{"formula": "unsupported (110) nanosheet comprising 6 cationic layers of t-Hf₀.₅Zr₀.₅O₂ (P42/nmc)", "case": "indexed on a 3.6 × 3.6 × 5.2 Å cell, Hf and Zr in alternate planes, with 2 HF taken up on each face per 26 Å² cell", "xc": "PBEsol on r2SCAN+rVV10 geometries", "remark": "not checked against measurements; the bare film is only metastable; it may have no barrier to the lower form; only metastable", "ΔE_ads per HF vs. the bare slab (exothermic if negative) [eV]": -2.322}
{"formula": "unsupported (110) nanosheet comprising 6 cationic layers of t-ZrO₂ (P42/nmc)", "case": "indexed on a 3.6 × 3.6 × 5.2 Å cell, with 2 × (O added as a peroxide) on each face per 26 Å² cell", "xc": "LDA on r2SCAN+rVV10 geometries", "remark": "not checked against measurements; the bare film is only metastable; it may have no barrier to the lower form; only metastable", "adsorption energy per O atom as peroxide, relative to the bare film and O₂ (negative if favorable) [eV]": -0.522}
{"formula": "a free-standing (010) film of 6 cation layers cut from polar orthorhombic (Pca21) HfO2", "case": "polar axis c, with 1 × (O replaced by 2 Cl) on each face per 26 Å² cell", "xc": "LDA on r2SCAN+rVV10 geometries", "remark": "not checked against measurements; the bare film is only metastable", "reaction energy relative to the bare film per O replaced by 2 Cl, consuming HCl and releasing H₂O (negative if favorable) [eV]": -1.730}